Computed values

InGaAl4N6 [Cm] (-1% biaxial strain in the (010) plane) was studied in PET-MAD-S 1.6 (machine-learned potential), where its total energy per atom referenced to zero strain equals 2.713 meV per atom and its mean in-plane normal stress in the tension-positive convention equals -3.836 GPa.
cubic perovskite RbMgF3 [Pm-3m] was studied in vdW-DF (remark: without LO-TO splitting), where its highest-frequency Γ mode without LO–TO splitting equals 378 cm-1.